the aqueous cleavage of the Si-N bond of Si(NHSiH3)(NH2)2-NHSiH3 (a cluster model of silicon nitride) by water, 3 further explicit waters, in pure water, associative path by ωB97M-V/SMD//B3LYP-D4 (remark: this method missed its lab check) → electronic energy of the fourth intermediate relative to the separated reactants (adduct) -40.7 kJ/mol, electronic energy of the fifth intermediate relative to the separated reactants (adduct) -37.6 kJ/mol